[r2SCAN+rVV10] hydroxyl-covered monoclinic ZrO2(-111) with a bridging OH density of 4.5 × 10¹⁴ cm⁻², surface O atom (bonded to H and Zr, and to Hf of the adsorbate; 0.2 Å above the adsorbate-free surface's top heavy atom) beside intact adsorbed Hf(NMe2)4, adsorbate coverage of 0.75 per nm² (remark: a bond of the surface opens): r(O-H) = 0.96 Å, r(O-Zr) = 2.17 Å, bond length between surface O and adsorbate Hf = 2.16 Å